ordered Na0.5Li1.5PtBi [R3m, rhombohedral] by r2SCAN => magnetic moment 0.00 μB/atom
MgNb2N4 [Pm] by r2SCAN => magnetic moment 0.00 μB/atom
Na2Se3 [Cmc21] by r2SCAN+rVV10 => magnetic moment 0.00 μB/atom
ordered Cs0.5Na0.5Br [P4/mmm, tetragonal] by r2SCAN+rVV10 => magnetic moment 0.00 μB/atom
HfMo [Pm-3m, cubic] by PBE => magnetic moment 0.00 μB/atom
GaSi2Te [P-3m1, trigonal] by PBE => magnetic moment 0.00 μB/atom
Ni3ZnB2 [C2/m] by PBE => magnetic moment 0.00 μB/atom
Y2C6Te3 [P-3m1, trigonal] by r2SCAN => magnetic moment 0.00 μB/atom